{"compound": "Rh2WIn", "space_group": "P4/mmm", "method": "r²SCAN", "C11 [GPa]": 422, "C12 [GPa]": 108, "C13 [GPa]": 155, "C33 [GPa]": 319, "C44 [GPa]": 114, "C66 [GPa]": 74.6}
{"compound": "Na2AgUS4", "space_group": "P2/m", "method": "r²SCAN", "formation energy from the elements [eV/atom]": -1.29}
{"compound": "NaZn(CO3)2", "space_group": "R-3", "method": "HSE06", "theoretical single-spin-channel band gap [eV]": 6.97}
{"compound": "CaCF", "space_group": "#12", "method": "r²SCAN", "distance to the convex hull [meV atom⁻¹]": 63, "cohesive energy (E_coh) [eV/atom]": 5.70, "ρ [g/cc]": 2.67}
{"compound": "MnNi3Rh4", "space_group": "#51", "method": "r²SCAN", "number of 3d electrons per manganese atom in filled states": 5.5, "centroid of the occupied Mn 3d PDOS (E_F = 0) [eV]": -2.92, "number of 3d electrons per nickel atom in filled states": 8.7, "centroid of the occupied Ni 3d PDOS (E_F = 0) [eV]": -2.17, "number of 4d electrons per rhodium atom in filled states": 8.3, "centroid of the occupied Rh 4d PDOS (E_F = 0) [eV]": -2.91}
{"compound": "NiRuPt14", "space_group": "Amm2", "method": "r²SCAN", "cell volume per atom [A^3/atom]": 15.1}
{"compound": "KGaCl4", "space_group": "Pnna", "method": "r2SCAN+rVV10", "distance to the convex hull [meV atom⁻¹]": 0.0, "cohesive energy (E_coh) [eV/atom]": 3.33, "ρ [g/cc]": 2.50}
{"compound": "Sc3Zn2", "space_group": "#123", "method": "r²SCAN", "net magnetization [μB/atom]": 0.22}
{"compound": "Rb3LaSb2O8", "space_group": "#164", "method": "r²SCAN", "average Bader volume of Rb [Å^3]": 26.0, "average Bader volume of La [Å^3]": 18.6, "average Bader volume of Sb [Å^3]": 13.3, "average Bader volume of O [Å^3]": 19.1}
{"compound": "olivine-type LiMgAsO4", "method": "r²SCAN", "C11 [GPa]": 158, "C12 [GPa]": 51.4, "C13 [GPa]": 46.5, "C22 [GPa]": 167, "C23 [GPa]": 33.8, "C33 [GPa]": 208}
{"compound": "Sc3CoPt2", "space_group": "#65", "method": "r²SCAN", "net magnetization [μB/atom]": 0.18}
{"compound": "BaAs2Te2Se6", "space_group": "#2", "method": "r2SCAN+rVV10", "theoretical minimum direct band gap [eV]": 0.94, "theoretical electronic band gap E_g with SOC included [eV]": 0.67}